Within BEEF-vdW on rescaled rev-vdW-DF2 geometries, Zr in place of one Mo atom 2.3 Å below the Mo/Si-terminated tetragonal MoSi2(110) surface (remark: the same calculation in rev-vdW-DF2 missed its lab check on pure metals) is found to have a substitution energy of Zr for Mo relative to bulk Zr and bulk Mo of 0.94 eV and an impurity segregation energy, E(this site) − E(same site type 4.6 Å deep) of -0.13 eV.
Within r2SCAN+rVV10 on rescaled rev-vdW-DF2 geometries, substitutional Sn at a site 2.3 Å below the Ru(10-11) surface (remark: the same calculation in rev-vdW-DF2 missed its lab check on pure metals) is found to have a substitution energy referenced to solid α-Sn and solid Ru of 0.93 eV and an impurity segregation energy, E(this site) − E(same site type 4.4 Å deep) of 0.25 eV.
Nb substituting for one N atom 2.1 Å below the (100) surface of TiN was studied in r2SCAN+rVV10 on rescaled rev-vdW-DF2 geometries (remark: the same calculation in rev-vdW-DF2 missed its lab check on pure metals; metastable, as a structure with a displaced host atom lies over 1 eV lower), where its E_sub(Nb_N), references solid Nb and gaseous NH3 − 3/2 H2 equals 11.51 eV and its impurity segregation energy, E(this site) − E(same site type 4.3 Å deep) equals 0.22 eV.
Within RPBE on rescaled rev-vdW-DF2 geometries, Ni(100) (FM state) with Zn on one Ni site 3.4 Å deep (remark: the same calculation in rev-vdW-DF2 missed its lab check on pure metals) is found to have a Zn-for-Ni substitutional energy E_subst (reference states: pure solid Zn, pure ferromagnetic solid Ni) of -0.37 eV and an impurity segregation energy, E(this site) − E(same site type 5.2 Å deep) of 0.03 eV.
Within rev-vdW-DF2, Sb-doped Mo(111) (one substitutional Sb in the topmost layer) (remark: this method missed its lab check on pure metals) is found to have a substitution energy E_sub with SbH3 gas minus 3/2 H2 as the Sb reservoir and solid Mo as the Mo reservoir of -3.70 eV and an impurity segregation energy, E(this site) − E(same site type 5.2 Å deep) of -3.39 eV.
Within RPBE on r2SCAN geometries, B substituted at the Pd position in non-crystalline Pd80Si20 (mean of the per-site values) (remark: not checked against measurements; a learned potential made the glass) is found to have an E_sub with μ_B and μ_Pd set to the bulk elements of 1.09 eV.
Within r2SCAN+rVV10 on rescaled rev-vdW-DF2 geometries, Hf in place of one Si atom 5.4 Å below the Sc-terminated ScSi(010) surface (axes c < a < b) (remark: the same calculation in rev-vdW-DF2 missed its lab check on pure metals; run without spin, though it may be magnetic) is found to have a substitution energy of Hf for Si relative to bulk Hf and bulk Si of 4.02 eV.
La substituted at the W position in non-crystalline W50Si20N30 (mean of the per-site values) was studied in PBEsol on r2SCAN geometries (remark: not checked against measurements; a learned potential made the glass; the glass settled further at some sites), where its E_sub with μ_La and μ_W set to the bulk elements equals 0.59 eV.